formula	system	method	remark	mean energy of the lowest Ta d level in the conduction band (above the valence band edge) [eV]	bottom of the lowest Ta d level in the conduction band (above the valence band edge) [eV]	top of the lowest Ta d level in the conduction band (above the valence band edge) [eV]	filling of the lowest Ta d level in the conduction band [%]	share on Ta of the lowest Ta d level in the conduction band [%]
In2O3 (Ia-3) with Ta on 3.12% of the In sites (9.5×10²⁰ cm⁻³)	periodic array of neutral dopants, site beside 6 O, at the undoped r2SCAN lattice, site symmetry 2, no spin-orbit coupling	TASK on r²SCAN geometries	not checked against measurements; another form is close in energy, and other methods may prefer it	4.83	4.59	5.01	0.0	51
tantalum-doped SnO2 (space group P42/mnm) with 4.17% of the tin substituted (1.1×10²¹ dopant atoms/cm³)	neutral dopants in a periodic supercell, undoped r2SCAN lattice parameters, without SOC	LAK on r²SCAN geometries	not checked against measurements	3.73	3.67	3.91	0.0	59